| crystal | space group | system | functional | mean distance to the nearest neighbour [Å] | height between the outermost atoms [Å] | lattice constant a [Å] |
|---|---|---|---|---|---|---|
| titanium(IV) sulfide | C2/m | freestanding sheet, 1L nanosheet | r²SCAN+D3(BJ) | 2.419 | 2.811 | 3.410 |